compound  system  functional  remark  result
bare W(110)  one impact of a neutral 25 eV F atom, incident along the normal, on a line that passes 0.87 Å from W at the top and 0.84 Å from W 2.1 Å below the top, slab at 0 K, depths below the host's highest atom, negative above it  r2SCAN molecular dynamics  one trajectory, not a mean  instantaneous slab kinetic energy (t = 97.2 fs) 2.24 eV; instantaneous slab kinetic energy (t = 139.2 fs) 2.76 eV
Si(100)-(2×1), with one Br on each dimer atom  one impact of a neutral 35 eV Ar atom, incident along the normal, aimed at a point 0.1 Å from the highest Si atom, on a line that passes 0.77 Å from Br 2.1 Å above the top and 0.10 Å from Si at the top, slab at 0 K, depths below the host's highest atom, negative above it  r2SCAN molecular dynamics  one trajectory, not a mean  instantaneous slab kinetic energy (t = 1 fs) 0.00 eV; instantaneous slab kinetic energy (t = 6 fs) 0.00 eV; instantaneous slab kinetic energy (t = 11 fs) 0.00 eV; instantaneous slab kinetic energy (t = 16.2 fs) 0.11 eV; instantaneous slab kinetic energy (t = 22.2 fs) 2.98 eV; instantaneous slab kinetic energy (t = 23.8 fs) 5.35 eV
bare Pt(111)  one impact of a neutral 6.8 eV Xe atom, incident at 30° from the normal, on a line that passes 0.92 Å from Pt at the top and 1.86 Å from Pt at the top, slab at 0 K, depths below the host's highest atom, negative above it  r2SCAN molecular dynamics  one trajectory, not a mean  instantaneous slab kinetic energy (t = 1.3 fs) 0.00 eV; instantaneous slab kinetic energy (t = 24.1 fs) 0.00 eV; instantaneous slab kinetic energy (t = 44.5 fs) 0.00 eV; instantaneous slab kinetic energy (t = 65.2 fs) 0.00 eV; instantaneous slab kinetic energy (t = 86.9 fs) 0.07 eV; instantaneous slab kinetic energy (t = 113.9 fs) 1.20 eV
fluorinated m-HfO2(-111) (18.3 F/nm²)  one impact of a neutral 25 eV Ar atom, incident along the normal, aimed at a point 0.1 Å from the highest atom, which is F, on a line that passes 0.08 Å from F 1.8 Å above the top and 0.69 Å from Hf at the top, slab at 0 K, depths below the host's highest atom, negative above it  r2SCAN molecular dynamics  the total energy wasn't well conserved; one trajectory, not a mean  instantaneous slab kinetic energy (t = 1.2 fs) 0.00 eV; instantaneous slab kinetic energy (t = 7.1 fs) 0.00 eV; instantaneous slab kinetic energy (t = 13.1 fs) 0.08 eV; instantaneous slab kinetic energy (t = 19.9 fs) 3.75 eV; instantaneous slab kinetic energy (t = 21.6 fs) 5.63 eV; instantaneous slab kinetic energy (t = 55.3 fs) 16.52 eV